Computed values

HfPdSb (space group Pnma) by BLYP => density of states N(E) averaged over approximately EF ± 0.4 eV 0.431 states/eV per atom
Ti3CrTe8 (space group R-3m), neutral Te vacancy (next to 1 Cr and 2 Ti), 24-atom cell by optB88-vdW => density of states N(E) averaged over approximately EF ± 0.4 eV 0.501 states/eV per atom, degree of spin polarisation around EF 22.29 %, total spin magnetic moment of the cell 6.636 μ_B, highest spin moment of any atom 3.279 μ_B
(110)-oriented tetragonal CuPd3Pt2 surface (space group P4/mmm), d_slab = 7.8 Å by optB88-vdW (remark: doubtful: it includes the strain energy of another functional's geometry) => E_surf 1.85 J/m2
tetragonal SnAuPd (space group I4mm), Cu substitutional on Au (Cu_Au), 1 in every 9 substituted by r²SCAN => density of states N(E) averaged over approximately EF ± 0.4 eV 0.348 states/eV per atom
orthorhombic GaAlNi5Mn (space group Fmm2) by GGA-PBEsol => D_calc 8.178 g/cc, average nearest-neighbour interatomic distance 2.463 Å, average distance between Ga and its 12 nearest neighbours 2.518 Å, average distance between Al and its 12 nearest neighbours 2.518 Å
Pt3SSe3Te2 (space group Cm), neutral Se-on-Te antisite (site 1 of 2), 27-atom cell by rVV10 => density of states N(E) averaged over approximately EF ± 0.4 eV 0.299 states/eV per atom
rhombohedral SnMgGe2O6 (space group R3) by rVV10 => softest optical mode frequency at q = 0 (negative if unstable) 60.78 cm^-1
(010)-oriented orthorhombic CdPb4S5 surface (space group Immm), d_slab = 11.7 Å by LDA => ionization energy 4.59 eV
Rh3PtGa2 (space group P2/m), neutral O interstitial, 24-atom cell, from the pure elements by SCAN (remark: doubtful: it includes the strain energy of another functional's geometry) => defect formation enthalpy ΔHf 0.51 eV
PtOF2, Cl substitutional on F (Cl_F) (2-fold site) in a sheet, 1 in every 16 substituted by HSE => calculated max. energy gap near EF 2.268 eV, calculated HOMO-LUMO gap 2.268 eV
hexagonal AlTa4C3 (space group P63/mmc), Na substitutional on Ta (Na_Ta) (3-fold site), 12.5% Na-doped by WC => density of states N(E) averaged over approximately EF ± 0.4 eV 0.300 states/eV per atom
YTi2Co3 (space group P4/mmm) by r²SCAN => a 2.981 Å, lattice constant c 9.807 Å
orthorhombic Al2Ga3P4Sb (space group Imm2) by GGA-PBEsol => CBM effective mass 0.19 m_e
tetragonal Zn2Pd9Hf (space group P4/mmm), Cu substitutional on Pd (Cu_Pd) (site 3 of 4), 1 in every 18 substituted by r²SCAN => density of states N(E) averaged over approximately EF ± 0.4 eV 0.683 states/eV per atom
Bi5SbSe3Te6, two-dimensional structure by mTASK (remark: doubtful) => ionization energy 5.57 eV
InSnTe (space group R-3m), sheet, 1 layer by r2SCAN+D3(BJ) => ΔHf -0.24 eV atom⁻¹